Simulation summary

K2BaRuO4 (#119); r2SCAN; mean electron effective mass: 1.40 electron masses
Pr3Sb5O12 (#217); r2SCAN; mean electron effective mass: 4.80 electron masses
AgRhMo2O8 (P-3m1); r2SCAN; mean electron effective mass: 2.90 electron masses
Na2GaAlTe4 (I-4); r2SCAN+rVV10; mean electron effective mass: 1.00 electron masses
Tl5Te2Br (#140); r2SCAN+rVV10; mean electron effective mass: 0.24 electron masses
Cs3KV2Br9 (#12); r2SCAN+U+rVV10; mean electron effective mass: 32.00 electron masses
La2YCuTe5 (#36); r2SCAN+rVV10; mean electron effective mass: 0.47 electron masses
Tl2AgPaS4 (#10); r2SCAN+rVV10; mean electron effective mass: 2.00 electron masses
Sr2YCu2CoO7 (Ima2); r2SCAN+U; mean electron effective mass: 1.10 electron masses
C13H15BrF4N2 (Cc); r2SCAN+rVV10; mean electron effective mass: 5.00 electron masses
Li3Nb2VO6 (#12); r2SCAN+U; mean electron effective mass: 2.30 electron masses
manganese bismuth telluride (#166); r2SCAN+rVV10; mean electron effective mass: 0.40 electron masses
Rb2In2As2O (#12); r2SCAN+rVV10; mean electron effective mass: 0.18 electron masses
ordered FrI0.2Br0.8 (#71); r2SCAN+rVV10; mean electron effective mass: 0.34 electron masses
HgIn4Br4 (#12); r2SCAN+rVV10; mean electron effective mass: 0.38 electron masses
BaCa2OsO6(O2) (#2); r2SCAN; mean electron effective mass: 1.00 electron masses
Rb3ErTm2Te6 (#12); r2SCAN+rVV10; mean electron effective mass: 0.47 electron masses
LaNdAl2O6 (#44); r2SCAN; mean electron effective mass: 0.62 electron masses
CaPdF6 (#163); r2SCAN; mean electron effective mass: 7.20 electron masses
PdH2S4O14 (#14); r2SCAN+rVV10; mean electron effective mass: 45.00 electron masses
Na2PaUS6 (#14); r2SCAN; mean electron effective mass: 6.70 electron masses
Ba2SnTe2Se2 (#11); r2SCAN+rVV10; mean electron effective mass: 0.45 electron masses
Rb6HgS4 (#186); r2SCAN+rVV10; mean electron effective mass: 0.38 electron masses
NiNb2O6 (P1); r2SCAN+U; mean electron effective mass: 2.10 electron masses